crystal & symmetry & method & volume [Å³/atom] \\
\hline
Cu$_5$GaO$_3$S & I4/mmm, #139 & r2SCAN+rVV10 & 12.7 \\